Calculations on (bis(trimethylsilyl)amido)diethylindium adsorbed on α-cristobalite SiO2(101) with 4.9 single silanols per nm² (not dissociated, surface concentration 0.61E14 cm-2) with r2SCAN+rVV10 yield a shortest O-H···N hydrogen bond length, from surface H to acceptor N of 1.61 angstrom, a largest In-N bond length change upon adsorption of 0.052 angstrom, a largest Si-N bond length change upon adsorption of 0.044 angstrom and a largest Si-C bond length change upon adsorption of -0.016 angstrom.